PBEsol gives the (11-20) surface of CdZn2SSe2 (P3m1) (8.1 Å film) a γ_surf of 0.4 J/m^2.
r2SCAN gives the (010) surface plane of ordered AsSbS₁.₅Te₁.₅ (#12) (t_film = 6.0 Å) (remark: doubtful: it includes the strain energy of another functional's geometry) a γ_surf of 0.3 J/m^2.
PBEsol predicts that the (001) surface plane of Zr₂HfN₃ (#71) (t_film = 4.8 Å) has a γ_surf of 2.9 J/m^2.
PBEsol predicts that the (110) surface plane of AlGa₂Sb₃ (#20) (t_film = 17.4 Å) has a γ_surf of 0.8 J/m^2.
PET-MAD-S 1.6 (machine-learned potential) predicts that the (010) surface of FeNiB2 (P21/m) (6.0 Å film) has a γ_surf of 3.0 J/m^2.
PET-OMAD-S (machine-learned potential) predicts that the (001) surface plane of wolframite-type WMgO₄ (t_film = 7.5 Å) has a γ_surf of 1.3 J/m^2.
optB88-vdW predicts that the (110) surface plane of Cs₂SiF₆ (#225) (t_film = 12.5 Å) (remark: doubtful: it includes the strain energy of another functional's geometry) has a γ_surf of 0.3 J/m^2.
LDA gives the (010) surface plane of ordered CuCl₀.₅Br₀.₅ (#26) (t_film = 19.8 Å) (remark: doubtful: it includes the strain energy of another functional's geometry) a γ_surf of 0.0 J/m^2.
PET-OMat-S (machine-learned potential) predicts that the (001) surface plane of MnP-type NiSi (t_film = 5.6 Å) has a γ_surf of 1.8 J/m^2.
PET-OMAD-S (machine-learned potential) predicts that the (11-20) surface of LaAlH6 (R-3m) (12.9 Å film) has a γ_surf of 0.2 J/m^2.
LDA gives the (100) surface plane of ZnCd₂S₂Se (#119) (t_film = 6.1 Å) (remark: doubtful: it includes the strain energy of another functional's geometry) a γ_surf of 0.5 J/m^2.
PET-OMAD-S (machine-learned potential) gives the (110) surface of ZnSnSb2 (I-42d) (4.5 Å film) a γ_surf of 0.5 J/m^2.
r2SCAN gives the (112̄0) surface plane of AlGa₂As₃ (#156) (t_film = 8.1 Å) (remark: doubtful: it includes the strain energy of another functional's geometry) a γ_surf of 0.7 J/m^2.
PBEsol predicts that the (101̄0) surface plane of α-CaGe₂ (t_film = 13.8 Å) has a γ_surf of 1.0 J/m^2.
PBEsol gives the (001) surface of Ti6GaAl5 (C2/m) (5.9 Å film) a γ_surf of 1.9 J/m^2.
revPBE predicts that the (110) surface plane of CsCl-type PbLi (t_film = 7.4 Å) (remark: doubtful: it includes the strain energy of another functional's geometry) has a γ_surf of 0.3 J/m^2.
PBE gives the (10-10) surface of Ni2In3 (P-3m1) (11.5 Å film) a γ_surf of 1.1 J/m^2.
PBE gives the (0001) surface plane of Mo₃NaSe₃ (#176) (t_film = 6.7 Å) (remark: doubtful: it includes the strain energy of another functional's geometry) a γ_surf of 0.9 J/m^2.
PBE predicts that the (001) surface plane of Pd₃Ir₂ (#71) (t_film = 20.3 Å) (remark: doubtful: it includes the strain energy of another functional's geometry) has a γ_surf of 1.7 J/m^2.
MACE-MPA-0 (machine-learned potential) predicts that the (110) surface plane of Mg₂SO (#123) (t_film = 9.7 Å) has a γ_surf of -0.2 J/m^2.
PBEsol predicts that the (010) surface of CoNiAl2 (Pmc21) (4.9 Å film) has a γ_surf of 1.7 J/m^2.
r2SCAN gives the (010) surface plane of Y₂LuLaO₆ (#8) (t_film = 3.6 Å) a γ_surf of 1.2 J/m^2.
PBEsol predicts that the (100) surface of K2PtH4 (I4/mmm) (8.5 Å film) has a γ_surf of 0.3 J/m^2.
PET-MAD-S 1.6 (machine-learned potential) predicts that the (010) surface plane of PdTiSi₂ (#31) (t_film = 5.7 Å) has a γ_surf of 1.0 J/m^2.